First-principles data

Crystal  Space group  Theory  Bulk modulus [GPa]
Mg4Au3Sn  R-3m  SevenNet-l3i5 (machine-learned potential)  68